Relaxed structures from a DFT study of interstitial B at the Si core of the 90° Shockley partial in SiC (F-43m)

They can include metastable forms and reference structures, such as a clean host or a free molecule. Learned potentials proposed many of the starting structures, and made any amorphous part.

The defect in the dipole's cell (BC288Si288, charge -1), relaxed in r2SCAN:
577
Lattice="15.0888 -15.1411 0.0158 16.9147 15.1411 -0.0209 0 0 12.3218" pbc="T T T"
Si 17.453 -12.285 0.014
C 12.052 -10.418 0.012
C 17.39 -10.396 0.01
Si 13.834 -9.779 0.011
C 8.44 -7.891 0.018
C 13.821 -7.884 0.007
Si 15.605 -7.253 0.006
Si 10.239 -7.247 0.006
C 15.643 -5.363 0.003
C 20.925 -5.376 0.005
Si 22.698 -4.786 0.021
Si 6.584 -4.73 0.014
C 6.497 -2.874 0.014
C 22.753 -2.9 0.022
C 27.844 -2.918 0.007
Si 2.874 -2.195 0.011
C 2.604 -0.308 0.026
C 14.313 -0.311 -0.002
Si 0.807 0.319 0.001
Si 6.027 0.436 0.028
C 16.282 2.211 -0.006
C 27.266 2.155 0.006
C 5.838 2.309 -0.003
Si 29.042 2.828 -0.006
C 18.15 4.73 -0.001
C 23.547 4.678 0.029
C 12.864 4.758 0
Si 19.945 5.349 0.004
Si 25.35 5.328 0.005
Si 14.625 5.373 -0.002
C 9.338 7.244 -0.002
C 19.958 7.242 0.002
C 14.633 7.253 0.004
Si 11.102 7.85 0.018
Si 16.397 7.886 -0.001
Si 21.746 7.874 0.008
C 11.08 9.714 0.046
C 16.36 9.773 -0.005
C 21.715 9.761 -0.001
Si 12.826 10.353 0.004
Si 18.125 10.408 -0.007
C 18.027 12.297 -0.014
Si 14.469 12.906 -0.018
Si 23.543 2.754 0.064
Si 24.522 -2.325 0.169
C 25.056 -0.501 0.605
C 26.59 -0.495 1.316
Si 8.527 0.548 1.444
C 13.049 -12.938 1.548
C 20.02 -10.351 1.542
Si 16.503 -9.771 1.55
C 16.488 -7.884 1.546
C 21.77 -7.871 1.542
Si 12.927 -7.254 1.548
Si 18.258 -7.248 1.545
C 12.965 -5.354 1.546
C 18.29 -5.366 1.542
Si 20.064 -4.751 1.545
Si 9.37 -4.689 1.528
Si 14.769 -4.728 1.543
C 20.15 -2.867 1.537
C 9.424 -2.792 1.491
C 14.88 -2.837 1.542
Si 16.695 -2.204 1.535
Si 11.311 -2.149 1.506
C 22.174 -0.382 1.488
C 11.703 -0.278 1.531
C 16.945 -0.319 1.523
Si 13.478 0.333 1.537
Si 18.764 0.311 1.496
Si 30.172 0.31 1.512
C 3.246 2.231 1.54
C 13.645 2.222 1.535
C 18.961 2.198 1.526
C 8.411 2.379 1.516
Si 15.421 2.848 1.534
Si 20.793 2.803 1.532
Si 4.962 2.922 1.53
Si 10.197 2.918 1.516
C 15.492 4.736 1.539
C 20.844 4.705 1.542
C 26.242 4.662 1.54
C 10.215 4.78 1.534
Si 6.688 5.415 1.518
Si 11.983 5.372 1.54
Si 17.271 5.366 1.538
C 17.286 7.257 1.54
Si 13.744 7.869 1.545
Si 19.067 7.888 1.539
C 13.711 9.747 1.548
C 19.035 9.783 1.536
Si 15.46 10.393 1.536
Si 20.817 10.427 1.534
C 15.368 12.278 1.524
Si 17.108 12.928 1.524
C 16.883 14.82 1.519
Si 14.811 -12.297 1.552
C 14.735 -10.407 1.55
Si 11.13 -9.807 1.554
C 11.129 -7.893 1.55
Si 23.544 -7.292 1.55
Si 7.541 -7.241 1.562
C 23.541 -5.444 1.558
C 7.546 -5.32 1.553
Si 25.29 -4.839 1.624
C 3.818 -2.817 1.557
Si 21.924 -2.272 1.552
Si 26.965 -2.331 1.554
Si 5.612 -2.144 1.555
C 5.283 -0.25 1.603
Si 3.46 0.339 1.565
Si 26.268 2.726 1.552
Si 22.651 5.324 1.568
C 11.985 7.239 1.554
C 22.663 7.242 1.551
C 25.263 -2.996 1.714
C 24.383 2.105 1.656
Si 23.921 0.231 1.868
Si 8.595 -2.12 3.031
C 9.123 -0.287 2.987
C 29.275 -0.338 3.011
Si 21.342 0.268 3.017
Si 27.401 0.263 2.964
C 15.707 -12.928 3.093
Si 17.457 -12.286 3.097
C 12.049 -10.426 3.091
C 17.389 -10.4 3.091
Si 13.832 -9.783 3.089
Si 19.142 -9.753 3.09
C 8.441 -7.892 3.1
C 13.822 -7.889 3.086
C 19.127 -7.881 3.087
Si 15.605 -7.256 3.085
Si 20.89 -7.268 3.084
Si 10.237 -7.24 3.091
C 15.645 -5.366 3.081
C 20.901 -5.411 3.085
C 10.26 -5.323 3.085
Si 22.668 -4.845 3.091
Si 12.077 -4.701 3.083
Si 17.429 -4.734 3.081
Si 6.65 -4.641 3.091
C 22.676 -3.019 3.088
C 27.847 -2.905 3.102
C 12.16 -2.8 3.083
C 17.536 -2.847 3.076
C 6.642 -2.669 3.091
Si 2.865 -2.199 3.089
Si 14.017 -2.192 3.081
Si 19.325 -2.222 3.074
C 2.609 -0.308 3.094
C 14.284 -0.309 3.09
C 19.551 -0.335 3.052
Si 0.816 0.32 3.075
Si 16.097 0.322 3.072
Si 10.878 0.355 3.072
C 11.011 2.24 3.063
C 16.283 2.211 3.072
C 21.658 2.155 3.095
C 27.241 2.161 3.065
C 5.809 2.36 3.079
Si 18.083 2.839 3.069
Si 29.031 2.817 3.062
Si 12.785 2.853 3.071
Si 7.553 2.988 3.051
C 12.843 4.734 3.081
C 18.156 4.733 3.076
C 23.544 4.677 3.129
C 7.567 4.831 3.062
Si 25.351 5.325 3.088
Si 9.34 5.396 3.072
Si 14.614 5.36 3.079
Si 19.954 5.356 3.081
C 14.626 7.243 3.084
C 9.337 7.252 3.081
C 19.973 7.262 3.079
Si 11.105 7.844 3.1
Si 16.393 7.88 3.079
Si 21.769 7.903 3.084
C 11.089 9.698 3.128
C 16.356 9.768 3.076
C 21.758 9.825 3.076
Si 12.825 10.356 3.093
Si 18.121 10.405 3.073
C 18.021 12.293 3.066
Si 14.464 12.914 3.056
Si 6.01 0.502 3.194
Si 23.532 2.755 3.185
Si 24.357 -2.349 3.266
C 23.846 -0.515 3.73
Si 8.105 0.509 4.307
C 22.308 -0.502 4.402
C 26.733 -0.383 4.548
C 13.034 -12.942 4.624
Si 14.804 -12.302 4.63
C 14.731 -10.411 4.631
C 20.022 -10.359 4.638
Si 11.149 -9.785 4.633
Si 16.5 -9.774 4.631
C 11.141 -7.881 4.628
C 16.485 -7.887 4.627
C 21.771 -7.869 4.628
Si 18.254 -7.252 4.625
Si 23.544 -7.284 4.638
Si 7.543 -7.232 4.638
Si 12.934 -7.249 4.625
C 12.971 -5.353 4.619
C 18.285 -5.373 4.623
C 23.542 -5.428 4.644
C 7.547 -5.302 4.635
Si 20.058 -4.763 4.622
Si 9.365 -4.666 4.63
Si 14.773 -4.729 4.62
C 20.136 -2.89 4.618
C 3.806 -2.831 4.625
C 14.886 -2.841 4.614
C 9.402 -2.739 4.632
Si 21.907 -2.328 4.609
Si 26.959 -2.274 4.631
Si 11.298 -2.151 4.644
Si 16.697 -2.204 4.614
Si 5.577 -2.144 4.629
C 16.94 -0.318 4.608
Si 3.417 0.334 4.647
Si 13.439 0.336 4.637
Si 18.743 0.315 4.596
Si 30.15 0.306 4.572
C 3.246 2.229 4.627
C 13.635 2.221 4.615
C 18.949 2.205 4.613
C 8.425 2.328 4.567
Si 15.42 2.845 4.612
Si 20.774 2.819 4.618
Si 26.338 2.805 4.638
Si 4.97 2.91 4.631
Si 10.188 2.901 4.601
C 15.491 4.734 4.618
C 20.838 4.719 4.626
C 26.278 4.708 4.624
C 10.21 4.768 4.61
Si 22.646 5.34 4.649
Si 6.689 5.413 4.609
Si 11.98 5.367 4.624
Si 17.272 5.364 4.617
C 11.984 7.234 4.637
C 17.287 7.254 4.619
C 22.662 7.257 4.631
Si 13.744 7.864 4.626
Si 19.068 7.886 4.619
C 13.713 9.739 4.627
C 19.035 9.779 4.614
Si 15.46 10.394 4.615
Si 20.815 10.422 4.614
C 15.366 12.284 4.603
Si 17.108 12.93 4.603
C 16.881 14.822 4.587
Si 25.299 -4.828 4.683
C 25.277 -2.976 4.739
C 5.168 -0.279 4.679
C 11.592 -0.267 4.678
C 24.557 2.139 4.741
Si 24.988 0.257 4.953
C 7.817 -0.282 6
Si 21.516 0.26 6.044
Si 19.337 -2.219 6.148
Si 8.322 -2.139 6.111
C 14.31 -0.315 6.148
C 19.641 -0.337 6.094
C 29.357 -0.342 6.128
Si 16.102 0.323 6.142
Si 27.566 0.261 6.082
C 21.691 2.158 6.135
Si 7.582 2.936 6.122
C 7.572 4.795 6.137
C 18.028 12.297 6.147
Si 14.469 12.905 6.144
C 15.703 -12.928 6.173
Si 17.453 -12.287 6.178
C 12.053 -10.42 6.173
C 17.389 -10.397 6.172
Si 13.834 -9.78 6.172
Si 19.142 -9.742 6.17
C 8.442 -7.883 6.179
C 13.822 -7.886 6.167
C 19.132 -7.866 6.166
Si 15.606 -7.254 6.166
Si 10.241 -7.241 6.168
Si 20.9 -7.247 6.166
C 15.645 -5.364 6.162
C 20.924 -5.375 6.167
C 10.272 -5.33 6.157
Si 22.698 -4.786 6.182
Si 6.601 -4.693 6.176
Si 12.091 -4.715 6.16
Si 17.43 -4.732 6.161
C 22.753 -2.9 6.183
C 27.844 -2.919 6.168
C 6.523 -2.803 6.172
C 12.198 -2.825 6.154
C 17.54 -2.844 6.154
Si 2.875 -2.195 6.175
Si 14.036 -2.198 6.155
C 2.612 -0.309 6.194
Si 0.809 0.319 6.166
Si 6.039 0.359 6.194
C 16.28 2.212 6.153
C 27.266 2.155 6.167
C 5.867 2.258 6.155
C 11.067 2.346 6.154
Si 18.08 2.843 6.151
Si 23.544 2.756 6.225
Si 29.042 2.827 6.156
Si 12.821 2.895 6.157
C 18.153 4.734 6.159
C 23.548 4.682 6.189
C 12.864 4.763 6.164
Si 25.351 5.331 6.166
Si 9.34 5.386 6.151
Si 14.626 5.376 6.161
Si 19.949 5.355 6.164
C 9.336 7.242 6.159
C 14.634 7.254 6.165
C 19.965 7.253 6.163
Si 11.101 7.849 6.18
Si 16.398 7.886 6.16
Si 21.755 7.889 6.168
C 11.079 9.713 6.207
C 16.361 9.773 6.156
C 21.729 9.789 6.159
Si 12.825 10.353 6.166
Si 18.126 10.408 6.154
Si 24.522 -2.325 6.33
Si 10.916 0.497 6.288
C 25.056 -0.502 6.766
Si 8.817 0.504 7.365
C 26.589 -0.496 7.477
C 9.411 -2.728 7.625
C 22.173 -0.381 7.647
C 8.446 2.322 7.644
C 13.049 -12.938 7.709
Si 14.811 -12.297 7.713
C 14.735 -10.407 7.711
C 20.025 -10.366 7.697
Si 11.131 -9.807 7.713
Si 16.502 -9.771 7.711
C 11.131 -7.893 7.708
C 16.488 -7.884 7.707
C 21.77 -7.875 7.7
Si 12.929 -7.256 7.707
Si 23.542 -7.293 7.712
Si 7.545 -7.229 7.722
Si 18.257 -7.247 7.706
C 12.969 -5.358 7.703
C 18.29 -5.365 7.703
C 23.54 -5.444 7.719
C 7.55 -5.297 7.712
Si 9.368 -4.658 7.677
Si 14.772 -4.73 7.702
Si 20.064 -4.749 7.706
C 20.149 -2.865 7.698
C 3.821 -2.815 7.72
C 14.886 -2.84 7.697
Si 21.924 -2.271 7.712
Si 26.964 -2.331 7.715
Si 11.342 -2.152 7.682
Si 16.7 -2.202 7.692
Si 5.608 -2.141 7.739
C 11.779 -0.3 7.722
C 16.96 -0.317 7.671
Si 3.48 0.339 7.731
Si 13.52 0.326 7.703
Si 18.772 0.312 7.65
Si 30.172 0.309 7.673
C 3.253 2.228 7.698
C 13.65 2.22 7.697
C 18.965 2.201 7.684
Si 26.268 2.726 7.713
Si 15.427 2.849 7.697
Si 20.796 2.806 7.692
Si 4.977 2.9 7.69
Si 10.198 2.943 7.692
C 15.495 4.737 7.7
C 20.847 4.71 7.702
C 26.243 4.663 7.7
C 10.217 4.795 7.701
Si 22.654 5.33 7.728
Si 6.69 5.409 7.675
Si 11.986 5.378 7.705
Si 17.274 5.368 7.7
C 11.986 7.242 7.716
C 17.289 7.259 7.701
C 22.666 7.252 7.711
Si 13.745 7.871 7.707
Si 19.07 7.891 7.701
C 13.712 9.748 7.708
C 19.039 9.786 7.697
Si 15.461 10.394 7.697
Si 20.821 10.431 7.7
C 15.369 12.279 7.685
Si 17.109 12.929 7.686
C 16.884 14.82 7.681
Si 25.29 -4.84 7.785
C 5.319 -0.257 7.781
C 24.383 2.106 7.816
C 25.262 -2.996 7.875
Si 23.92 0.232 8.028
C 9.136 -0.272 9.082
Si 27.401 0.263 9.124
Si 13.832 -9.783 9.25
Si 19.145 -9.755 9.244
C 13.821 -7.889 9.247
C 19.127 -7.882 9.244
Si 15.605 -7.255 9.246
Si 20.891 -7.269 9.243
Si 10.237 -7.236 9.244
C 15.644 -5.365 9.243
C 20.901 -5.412 9.245
C 10.261 -5.318 9.229
Si 12.081 -4.708 9.242
Si 17.428 -4.732 9.242
C 22.675 -3.018 9.248
C 12.175 -2.816 9.242
C 17.536 -2.845 9.237
Si 14.033 -2.191 9.238
Si 19.325 -2.22 9.235
Si 8.607 -2.096 9.215
C 14.354 -0.312 9.235
C 19.551 -0.333 9.213
C 29.275 -0.338 9.172
Si 0.822 0.32 9.234
Si 10.921 0.34 9.241
Si 16.133 0.322 9.227
Si 21.343 0.269 9.177
C 11.017 2.238 9.226
C 16.295 2.213 9.232
C 27.241 2.161 9.226
C 5.816 2.348 9.239
Si 18.09 2.842 9.23
Si 29.031 2.817 9.222
Si 12.791 2.852 9.237
Si 7.56 2.96 9.187
C 12.847 4.736 9.242
C 18.16 4.736 9.237
C 7.571 4.816 9.204
Si 25.351 5.326 9.247
Si 9.338 5.399 9.237
Si 14.617 5.362 9.241
Si 19.956 5.358 9.242
C 14.627 7.244 9.244
C 9.335 7.255 9.243
C 19.975 7.263 9.241
Si 16.394 7.882 9.241
Si 21.771 7.905 9.248
C 16.358 9.769 9.237
C 21.761 9.827 9.239
Si 18.123 10.406 9.236
C 18.024 12.294 9.227
Si 14.464 12.915 9.217
C 15.71 -12.928 9.252
Si 17.46 -12.287 9.256
C 12.049 -10.425 9.251
C 17.39 -10.401 9.25
C 8.441 -7.891 9.257
Si 22.667 -4.845 9.252
Si 6.653 -4.635 9.262
C 27.847 -2.905 9.262
C 6.647 -2.67 9.261
Si 2.869 -2.199 9.255
C 2.618 -0.309 9.252
C 21.659 2.156 9.255
Si 23.532 2.756 9.345
C 23.545 4.678 9.289
Si 11.105 7.846 9.262
C 11.089 9.699 9.289
Si 12.825 10.356 9.254
Si 24.356 -2.349 9.427
Si 6.066 0.488 9.386
C 23.846 -0.515 9.891
Si 8.244 0.544 10.494
C 22.306 -0.502 10.563
C 26.733 -0.382 10.709
Si 30.15 0.307 10.731
C 8.407 2.384 10.719
C 16.881 14.822 10.744
C 13.034 -12.941 10.784
Si 14.805 -12.302 10.79
C 14.731 -10.411 10.791
C 20.022 -10.351 10.792
Si 11.148 -9.784 10.792
Si 16.501 -9.774 10.79
C 11.139 -7.879 10.785
C 16.485 -7.886 10.787
C 21.773 -7.872 10.784
Si 18.255 -7.252 10.784
Si 23.544 -7.283 10.799
Si 7.542 -7.239 10.799
Si 12.933 -7.249 10.786
C 12.97 -5.354 10.781
C 18.285 -5.373 10.783
C 23.542 -5.427 10.805
C 7.548 -5.319 10.795
Si 20.058 -4.764 10.783
Si 25.299 -4.827 10.844
Si 9.369 -4.68 10.781
Si 14.771 -4.728 10.782
C 20.135 -2.89 10.779
C 3.81 -2.829 10.788
C 9.421 -2.775 10.782
C 14.887 -2.839 10.779
Si 21.906 -2.328 10.77
Si 26.959 -2.274 10.792
Si 16.698 -2.201 10.777
Si 5.594 -2.143 10.808
Si 11.316 -2.149 10.802
C 5.176 -0.27 10.849
C 11.748 -0.289 10.767
C 16.949 -0.317 10.777
Si 3.429 0.335 10.805
Si 13.511 0.331 10.765
Si 18.747 0.316 10.761
C 3.246 2.231 10.785
C 13.653 2.222 10.773
C 18.951 2.205 10.775
Si 15.428 2.848 10.772
Si 20.775 2.818 10.78
Si 26.338 2.805 10.798
Si 4.966 2.921 10.78
Si 10.184 2.901 10.768
C 15.496 4.736 10.779
C 20.838 4.717 10.787
C 26.278 4.707 10.783
C 10.215 4.772 10.77
Si 22.645 5.337 10.809
Si 6.693 5.408 10.759
Si 11.981 5.369 10.785
Si 17.274 5.365 10.778
C 11.986 7.236 10.798
C 17.287 7.255 10.779
C 22.661 7.25 10.792
Si 13.745 7.865 10.786
Si 19.068 7.885 10.781
C 13.714 9.741 10.787
C 19.034 9.779 10.775
Si 15.46 10.395 10.776
Si 20.815 10.421 10.779
C 15.367 12.284 10.763
Si 17.108 12.93 10.764
C 25.277 -2.975 10.9
C 24.556 2.139 10.901
Si 24.988 0.257 11.114
C 9.284 0.09 12.13
B 7.82 -0.406 12.245
Si 21.514 0.259 12.208
Si 27.566 0.262 12.243
C 15.703 -12.928 12.333
Si 19.143 -9.738 12.327
C 19.133 -7.864 12.326
Si 20.902 -7.249 12.325
C 10.271 -5.342 12.317
Si 12.085 -4.714 12.322
Si 17.429 -4.732 12.323
C 12.197 -2.825 12.318
C 17.539 -2.843 12.319
Si 8.349 -2.256 12.303
Si 14.031 -2.194 12.319
Si 19.336 -2.219 12.311
C 19.638 -0.337 12.261
C 29.358 -0.341 12.287
Si 16.101 0.322 12.312
Si 10.964 0.431 12.282
C 21.69 2.156 12.297
C 11.069 2.307 12.306
Si 18.079 2.841 12.313
Si 12.816 2.887 12.314
Si 7.564 2.957 12.278
C 7.57 4.811 12.301
Si 9.341 5.387 12.31
